Calculated properties

formula & symmetry & system & functional & remark & result \\
\hline
cubic ordered SnSe$_{0.75}$S$_{0.25}$ & Pm$\bar{3}$m & keeping the Pb$_{4}$Se$_{3}$S lattice & DFT-PBE & without LO-TO splitting & ω$_{max}$(Γ) 89 cm^-1 \\
trigonal ordered WS$_{1.5}$Te$_{0.5}$ & P$\bar{3}$m1 & P3m1 chemical order, 5% hetero-pairs & PET-MAD-S 1.6+D3(BJ) (machine-learned potential) & - & formation energy per atom -0.72 eV/atom \\